Computed values

Crystal & Space group & Case & Functional & Formation enthalpy [eV per atom] \\
\hline
triclinic TiSn2SiS6 & P-1, no. 2 & nonmagnetic calculation & r2SCAN+rVV10 & -0.86 \\
CaCuSeF & P4/nmm & - & r²SCAN & -2.22 \\